r2SCAN predicts that the 11 O atoms (those within 4 Å of the defect) at an O vacancy (charge +2; the missing O was bonded to 1 In and 3 Zn; nearest metals Zn at 2.2 Å, In at 2.2 Å, Zn at 2.4 Å, Zn at 2.5 Å and Zn at 3.3 Å) in amorphous InGaZnO₄ (a-InGaZnO₄) (remark: not checked against measurements; a learned potential made the glass; without the cell's charged background, about 0.2 eV higher per unit of positive charge) has an average initial-state O 1s core-level binding energy shift relative to the same atoms in the defect-free structure of 0.40 eV.